SnMg2Se4 [I-4, #82] by r2SCAN+rVV10 => mass density 4.17 g/cc, energy above the convex hull of competing phases 58 meV atom⁻¹, cohesive energy E_c 3.53 eV/atom
FeMnVSi [F-43m, #216] by PBE => mass density 7.08 g/cc, energy above the convex hull of competing phases -48 meV atom⁻¹, cohesive energy E_c 5.23 eV/atom, density of states at the Fermi level 0.19 per eV per atom
Fe6Si2P [P-62m, #189] by PBE => mass density 6.81 g/cc, cohesive energy E_c 5.06 eV/atom, density of states at the Fermi level 0.70 per eV per atom
nickel phosphorus trisulfide (NiPS3) [C2/m, #12] by r2SCAN+rVV10 => mass density 3.33 g/cc, energy above the convex hull of competing phases -63 meV atom⁻¹, cohesive energy E_c 3.96 eV/atom
MnLi2O2 [P-3m1, #164] by r2SCAN => mass density 3.69 g/cc, energy above the convex hull of competing phases 38 meV atom⁻¹, cohesive energy E_c 4.34 eV/atom
Au2ThGe2 [I4/mmm, #139] by r2SCAN => mass density 12.54 g/cc, cohesive energy E_c 4.58 eV/atom, density of states at the Fermi level 0.31 per eV per atom
barium azide (Ba(N3)2) [P21/m, #11] by r2SCAN+rVV10 => mass density 3.31 g/cc, energy above the convex hull of competing phases 55 meV atom⁻¹, cohesive energy E_c 4.72 eV/atom [expt.: density = 3.22 g/cm³]
Tl5S2Br [P3m1] by r2SCAN+rVV10 => mass density 7.76 g/cc, cohesive energy E_c 2.92 eV/atom, density of states at the Fermi level 0.024 per eV per atom
IrCdNa2O4 [P2/m, #10] by r2SCAN => mass density 7.20 g/cc, energy above the convex hull of competing phases 37 meV atom⁻¹, cohesive energy E_c 4.02 eV/atom
rosiaite-type manganese antimonate by r2SCAN => mass density 5.99 g/cc, energy above the convex hull of competing phases 41 meV atom⁻¹, cohesive energy E_c 4.47 eV/atom
BeCuP [P4/nmm, #129] by r2SCAN => mass density 4.58 g/cc
hafnium dichloride (HfCl2) [R3m, #160] by r2SCAN+rVV10 => mass density 6.67 g/cc, energy above the convex hull of competing phases 13 meV atom⁻¹, cohesive energy E_c 4.98 eV/atom
ZnNi3Y6 [R-3, #148], without spin polarization by r2SCAN+rVV10 => mass density 5.52 g/cc, cohesive energy E_c 4.46 eV/atom, density of states at the Fermi level 0.931 per eV per atom
gadolinium titanium tantalate (GdTiTaO6) [P312, #149] by r2SCAN => mass density 7.00 g/cc, cohesive energy E_c 7.17 eV/atom
P5O10Br3 [Cm, #8] by r2SCAN+D4 => mass density 2.78 g/cc, energy above the convex hull of competing phases 73 meV atom⁻¹
Sc2CsAsS2 [P-3m1, #164] by r2SCAN+rVV10 => mass density 4.20 g/cc, energy above the convex hull of competing phases 9 meV atom⁻¹, cohesive energy E_c 4.94 eV/atom
manganese tetrafluoride (MnF4) [Cmce, #64] by r2SCAN+rVV10 => mass density 3.91 g/cc, cohesive energy E_c 3.96 eV/atom
Nb2Sr3O8 [R-3m, #166] by r2SCAN => mass density 4.70 g/cc, energy above the convex hull of competing phases 62 meV atom⁻¹, cohesive energy E_c 6.29 eV/atom
cesium triiodide (CsI3) [Pnma, #62] by r2SCAN => mass density 4.27 g/cc, energy above the convex hull of competing phases -16 meV atom⁻¹, cohesive energy E_c 2.07 eV/atom [expt.: density = 4.47 g/cm³]
platinum dioxide (PtO2) [P-3m1, #164] by PBE => mass density 8.53 g/cc, energy above the convex hull of competing phases -125 meV atom⁻¹, cohesive energy E_c 4.41 eV/atom [expt.: PtO2 (hexagonal, P63/mmc): density = 10.2 g/cm³]
LiHfSe2 [R-3m] by r2SCAN => mass density 7.19 g/cc, energy above the convex hull of competing phases 22 meV atom⁻¹, cohesive energy E_c 4.70 eV/atom, density of states at the Fermi level 0.34 per eV per atom
Fe5O6 [P-1, #2] by r2SCAN+U => mass density 5.28 g/cc, energy above the convex hull of competing phases 69 meV atom⁻¹
VMn2F6 [P42/mnm, #136] by PBE => mass density 3.83 g/cc, energy above the convex hull of competing phases 73 meV atom⁻¹, cohesive energy E_c 4.61 eV/atom
Cd2Cs4TeSe3 [Cm, #8] by r2SCAN+rVV10 => mass density 4.71 g/cc, energy above the convex hull of competing phases 6 meV atom⁻¹, cohesive energy E_c 2.83 eV/atom